Formula  Case  Theory  Remark  Result
Ti-doped ZnO (P63mc, 2.08% of Zn sites substituted, 8.8×10²⁰ cm⁻³)  periodic dopants in charge state q = 0, undoped lattice parameters from r2SCAN, w/o SOC  LAK on r2SCAN geometries  not checked against measurements  ε<sub>F</sub> − ε<sub>c</sub> for rigid undoped-host bands at matched electron concentration 1.437 eV; electronic density of states at E<sub>F</sub> from the undoped band structure, rigidly filled with the same number of conduction electrons 2.6e+21 per eV per cm³
Rh(CH<sub>2</sub>CHCH<sub>2</sub>)<sub>3</sub>* + O* → Rh(CH<sub>2</sub>CHCH<sub>2</sub>)<sub>2</sub>(CH<sub>2</sub>CHCH)* + OH* over Rh(111) at an O precoverage of 5.1 per nm²  1.57 nm² of surface per periodic cell  harmonic transition-state theory on r2SCAN+rVV10//rev-vdW-DF2  the same calculation in rev-vdW-DF2 missed its lab check on clean surfaces' barriers; the slab's lower magnetic state isn't used; may be too fast, as any rise to the separated fragments isn't counted  log10 k<sub>fwd</sub> (s⁻¹ per site, unit coverages) at 200 °C 6.1; log10 k<sub>fwd</sub> (s⁻¹ per site, unit coverages) at 300 °C 7.3; log10 k<sub>fwd</sub> (s⁻¹ per site, unit coverages) at 400 °C 8.1
SiMe3F adsorbed on bare anatase TiO2(101)  0.86 intact molecules per nm²  r2SCAN+rVV10  at best metastable, as a reacted form is lower in r2SCAN+rVV10  adsorbate net charge from Bader analysis 0.03 e; adsorbate-induced shift of the vacuum level -0.87 eV
the gas-phase dissociation GeH2(CO) → GeH2 + CO  -  B2GP-PLYP-D3(BJ)//ωB97X-D3(BJ)  not checked against measurements  0 K bond dissociation energy 0.73 eV
clean TiN(100) vs. amorphous Si<sub>3</sub>N<sub>4</sub> (4.3 NH<sub>2</sub>/nm², 4.3 NH/nm²)  initial uptake of RuO4 after the inhibitor thiophene (100 Pa; a layer with a one-molecule gap in each cell wherever it stays), precursor pressure of 10 Pa  transition-state theory on optB88-vdW//r2SCAN+rVV10 (no better than guessing on published processes)  r2SCAN+rVV10 missed its lab check on sticking probabilities; first steps on ideal surfaces, not a film's selectivity; one patch of a glass that a learned potential made; the slab has a lower form; this approach missed its lab check on selectivity  log10 of the uptake rate on TiN(100) over that on Si<sub>3</sub>N<sub>4</sub> at 150 °C 7.9; log10 of the uptake rate on TiN(100) over that on Si<sub>3</sub>N<sub>4</sub> at 250 °C 7.3
(Sc, Ta) co-doped anatase TiO<sub>2</sub> (4 Sc_Ti + 4 Ta_Ti in 8 f.u.)  lowest-energy configuration found, relaxed to zero stress, space group P2/c, parent anatase axes with a ≤ b  PBEsol on r2SCAN+rVV10 geometries  not checked against measurements  average Born effective charge of O along the a axis -2.66 e; mean Born charge of oxygen in the b direction -2.66 e; mean Born effective charge Z*<sub>cc</sub> of O -2.49 e
planar-constrained hexagonal h-GaN with 16.7% of the cations replaced by La  -1% biaxial strain relative to the wurtzite phase's (0001) plane, one Ga<sub>40</sub>La<sub>8</sub>N<sub>48</sub> SQS cell  r2SCAN+rVV10  -  volume per cation 26.54 Å^3; unit-cell c/a ratio 1.737; average in-plane stress (positive = tensile, negative = compressive) -6.2 GPa
gas-phase reaction Hf(iBu)Cl3 → HfHCl3 + Me2C=CH2  -  ωB97M-V//PBE0-D3(BJ)  not checked against measurements; the saddle lies below the separated products  H<sub>TS</sub> − H<sub>reactants</sub> at 298 K, single step 102.8 kJ/mol; one-step activation free energy at 298 K and 1 bar 105 kJ/mol; one-step activation free energy at 500 K and 1 bar 106 kJ/mol; one-step activation free energy at 700 K and 1 bar 107 kJ/mol
SiH3Cl adsorbed on Si/Ti-terminated Ti5Si3(0001)  -  detailed balance with unit sticking on r2SCAN+rVV10//rev-vdW-DF2  the same calculation in rev-vdW-DF2 missed its lab check on binding energies; run without spin, with rev-vdW-DF2's change with spin added; the program warned about an electronic state  log10 k<sub>des</sub>(200 °C) in s⁻¹ -12.5; log10 k<sub>des</sub>(300 °C) in s⁻¹ -7.4; log10 k<sub>des</sub>(400 °C) in s⁻¹ -3.8
pair of neutral Ag and Ba atoms in vacuum  lowest state found, impact parameter b = 0, vs. E<sub>cm</sub>  scalar-relativistic r2SCAN  not checked against measurements  closest-approach distance at 1000 eV 0.729 Å; closest-approach distance at 3000 eV 0.527 Å
the reaction cyclo[CH2CH2CH2CH2CH2CH2CH2CH]* → cyclo[CH2CH2CH2CH2CH2CH2CHCH]* + H* on Ru(0001)  -  harmonic transition-state theory on RPBE//rev-vdW-DF2  -  base-10 logarithm of the forward reaction rate constant in s⁻¹ at 200 °C 13.0; base-10 logarithm of the forward reaction rate constant in s⁻¹ at 300 °C 13.1; base-10 logarithm of the forward reaction rate constant in s⁻¹ at 400 °C 13.1; common logarithm of the rate constant of the back reaction in s⁻¹ per site, at 300 °C and unit coverages 4.4
gas-phase ion-pair formation e⁻ + GeH2(PMe3) → GeH(PMe3)⁺ + H⁻ + e⁻  -  B2GP-PLYP-D3(BJ)//ωB97X-D3(BJ)  not checked against measurements  thermochemical reaction threshold ΔE(0 K) 8.44 eV
reaction 3 RhF6(g) + 17 SiH3Cl(g) → Rh3Si4(s) + 9/2 SiF4(g) + 17/2 SiCl2(g) + 51/2 H2(g)  -  ωB97M(2) with measured sublimation enthalpies and rev-vdW-DF2's formation energy of the solid  the same calculation in ωB97M-V missed its lab check  enthalpy of reaction at 298 K -46.47 eV
Al on Ni's site in amorphous Ni50Zr50  mean over sites  PBEsol on r2SCAN geometries  the same calculation in r2SCAN missed its lab check; a learned potential made the glass; some hops differ from the host atom's; only 2 sites gave a value; sites were chosen for an easy hop of the host's atom  E<sub>a</sub>(vacancy hop) − E<sub>a</sub>(Ni self-hop), from barrier difference minus vacancy binding -0.25 eV
perovskite modification of TbScO<sub>3</sub>  Pnma (No. 62), unstressed, pseudo-cubic axes ordered a ≤ b ≤ c  DFT (LDA)  the same calculation in r2SCAN+rVV10 missed its lab check  soft-mode frequency along the a axis 131 cm⁻¹; wavenumber of the soft transverse optical phonon polarised along b 174 cm⁻¹; frequency of the c-polarised soft phonon 174 cm⁻¹; soft-mode dielectric strength normalised to the sum over all polar phonons (E ∥ a) 0.62; fraction of the b-axis ionic permittivity due to the soft mode 0.28; soft-mode fraction of the ionic dielectric constant along c 0.28
gas-phase electron-impact dissociative ionization e + ZrI<sub>3</sub> → ZrI<sub>2</sub>⁺ + I + 2e  -  ωB97M-V//ωB97X-D3(BJ)  not checked against measurements; includes a large, rough spin-orbit shift  thermochemical reaction threshold ΔE(0 K) 10.67 eV
gaseous GeOBr2  name: dibromooxogermanium  PBE0-D3(BJ)//ωB97X-D3(BJ)  -  VIE 10.35 eV
aqueous-phase reaction of HF with Si(OH)<sub>3</sub>-SiH<sub>2</sub>OH (Si cluster model) that breaks the Si-Si bond  3 added explicit waters, c(etchant) = 1 mol/L, along the associative path  r2SCAN-D4/SMD//B3LYP-D4  this method missed its lab check  relative free energy of the product complex (PC) at 25 °C, with the sum of the isolated reactants set to zero -132.0 kJ/mol
pair of neutral Na and Al atoms in vacuum  zero of energy at infinitely separated atoms, lowest electronic state obtained  scalar-relativistic ωB97M-V  not checked against measurements  two-body interaction energy at 0.1 Å separation 10698.4 eV; two-body interaction energy at 0.125 Å separation 7515.5 eV; two-body interaction energy at 0.15 Å separation 5558.2 eV; two-body interaction energy at 0.2 Å separation 3323.2 eV; two-body interaction energy at 0.25 Å separation 2110.4 eV; two-body interaction energy at 0.3 Å separation 1397.5 eV
amorphous In-Zn-O with In:Zn = 1:3  Zn atom (bonded to 4 O; 3.51 Å from the defect) at an O vacancy (charge 0; the missing O was bonded to 1 In and 3 Zn; nearest metals Zn at 1.7 Å, In at 1.9 Å, Zn at 2.1 Å, Zn at 2.4 Å and Zn at 3.2 Å)  HSE06 on r2SCAN geometries  such values missed their lab check; a learned potential made the glass; it may ionize in a larger cell; the sign means little, as η is near 1  ⁶⁷Zn quadrupole coupling constant (C_Q) 18.4 MHz
[CrF<sub>3</sub>(H<sub>2</sub>O)<sub>3</sub>] + F⁻ = [CrF<sub>4</sub>(H<sub>2</sub>O)<sub>2</sub>]⁻ + H<sub>2</sub>O in water  -  ωB97M-V/SMD//B3LYP-D4 with no outer waters  this method missed its lab check; the method's mean absolute error on like measurements is 8.1 log units; a structure keeps a stray imaginary mode  decadic logarithm of the complexation constant at 25 °C 15.4; Δ<sub>r</sub>G⦵(25 °C) -87.8 kJ/mol
amorphous multicomponent oxide with In, Ga and Zn cations in a mole ratio of 2:1:1  O atom (bonded to 2 In and 2 Zn; 3.28 Å from the defect) at an O vacancy (charge +2; the missing O was bonded to 4 In; nearest metals In at 2.1 Å, In at 2.5 Å, In at 2.6 Å, In at 2.7 Å and Zn at 3.6 Å)  DFT-r2SCAN  not checked against measurements; a learned potential made the glass; without the cell's charged background, about 0.2 eV higher per unit of positive charge; with the core hole its sign may differ  O 1s binding energy shift in the initial-state approximation, relative to the O mean in the pristine film 0.48 eV; initial-state ΔBE(O 1s) vs. the same atom without the defect 0.33 eV
amorphous Al2O3 with 7.2 OH per nm²  reaction WCl5 → WCl4* + Cl*, 1.11 nm² cell, gas at 10 Pa  transition-state theory on rev-vdW-DF2//r2SCAN+rVV10  this method missed its lab check on sticking probabilities; a higher saddle may lie on the way; an unconfirmed saddle; includes a surface proton's move; one patch of a glass that a learned potential made; other bonds change too; the adsorbed molecule has a nearly broken bond; the slab has a lower form; with estimated vibrations  log10(k/s⁻¹) from the adsorbed state at 250 °C 8.1
gas-phase dissociative electron attachment e⁻ + Zr(OMe)4(NH3) → Zr(OMe)4⁻ + NH3  -  B2GP-PLYP-D3(BJ)//ωB97X-D3(BJ)  not checked against measurements  thermochemical reaction threshold ΔE(0 K) 1.16 eV
gas-phase electron-impact dissociative ionization e + GaCl<sub>2</sub>I → GaCl<sub>2</sub>⁺ + I + 2e  -  r2SCAN-D4//ωB97X-D3(BJ)  not checked against measurements  thermochemical reaction threshold ΔE(0 K) 11.14 eV
a-HfO<sub>2</sub> on a-SiO<sub>2</sub>  added F atom (bonded to 1 Si at 1.63 Å and 1 Hf at 2.33 Å with an angle of 125°; 0.1 Å into the amorphous HfO2 from the interface) at an O vacancy with added F (charge +1; 0.1 Å into the amorphous HfO2 from the interface) in a stack  PBEsol ΔSCF on HSE06 geometries  atoms' shifts narrowly missed their lab check; one small model of the interface  F 1s photoelectron binding energy E<sub>b</sub> (from the a-HfO<sub>2</sub> valence-band top, scale anchored to one experimental line) 686.18 eV
amorphous Ta2O5 with 4.7 OH per nm²  reaction MoCl5 → MoCl4* + Cl* at a full inhibitor layer of aniline (bound by aniline + OH* → C6H6N* + H2O; 3.9 per nm²), 1.27 nm² cell  optB88-vdW//r2SCAN+rVV10  not checked against measurements; from a constrained structure, not a true saddle; its electronic state is in doubt; one patch of a glass that a learned potential made; the constraint may raise the top; the slab has a lower form  transition-state energy relative to the separated reactants 1.33 eV
a-Si<sub>3</sub>N<sub>4</sub> surface bearing 4.3 NH<sub>2</sub> groups and 4.3 NH groups per nm²  (cyclopentadienyl)tris(dimethylamido)zirconium adsorbed, cell footprint 1.16 nm²  optB88-vdW//r2SCAN+rVV10  not checked against measurements; one patch of a glass that a learned potential made; the slab has a lower form  molecular adsorption energy (negative if bound) -1.30 eV
gas-phase dissociative electron attachment e⁻ + InH2(OSiMe3) → InH2⁻ + OSiMe3  -  ωB97M-V//ωB97X-D3(BJ)  not checked against measurements  thermochemical reaction threshold ΔE(0 K) 2.76 eV
interstitial H in amorphous In-Zn oxide (In:Zn = 1:5)  150-atom sample no. 5, Fermi level at the conduction band minimum, against ½H2  DFT-HSE06  a learned potential made the glass; not checked against measurements  ΔE<sub>f</sub> of the most stable configuration among the sites, q = +1 -1.00 eV; defect formation energy at the lowest-energy site (q = -1, only the hydride counted for q = -1) 0.79 eV
Au_Ta substitutional defect in amorphous TaC  site-averaged  PBEsol on r2SCAN geometries  not checked against measurements; a learned potential made the glass; some hops differ from the host atom's; some hops don't start from their lowest state; sites were chosen for an easy hop of the host's atom  defect-pair binding energy with a neighbouring V_Ta (positive: attractive, negative: repulsive) 0.75 eV
amorphous multicomponent oxide with In, Ga and Zn cations in a mole ratio of 1:3:6  Ga atom (bonded to 4 O; 3.23 Å from the defect) at an O vacancy (charge 0; the missing O was bonded to 1 Ga and 3 Zn; nearest metals Zn at 2.1 Å, Zn at 2.1 Å, Zn at 2.5 Å, Ga at 2.6 Å and Ga at 3.1 Å)  DFT-r2SCAN  such values missed their lab check; a learned potential made the glass  C_Q(⁷¹Ga) 14.4 MHz; quadrupolar asymmetry parameter η<sub>Q</sub> 0.32